Computed values

With RPBE on r²SCAN geometries, we obtain for rhodium in place of an niobium atom in amorphous NbN (averaged over sites) (remark: not checked against measurements; a learned potential made the glass; some hops end in hardly any well; sites were chosen for an easy hop of the host's atom) a migration barrier into a neighboring Nb vacancy of 0.78 eV and a ΔQ relative to Nb self-diffusion (ΔEm − Eb, vacancy mechanism, Eb > 0 for attraction) of -0.53 eV. Calculations on molybdenum in place of an niobium atom in amorphous Ni60Nb40 (averaged over sites) with DFT-r2SCAN (remark: not checked against measurements; a learned potential made the glass; only 2 sites gave a value; sites were chosen for an easy hop of the host's atom) yield a migration barrier into a neighboring Nb vacancy of 1.19 eV. Calculations on molybdenum in place of an niobium atom in amorphous NbN (averaged over sites) with DFT-r2SCAN (remark: not checked against measurements; a learned potential made the glass; the electronic state varies in some hops; sites were chosen for an easy hop of the host's atom) yield a migration barrier into a neighboring Nb vacancy of 1.39 eV and a ΔQ relative to Nb self-diffusion (ΔEm − Eb, vacancy mechanism, Eb > 0 for attraction) of 0.14 eV.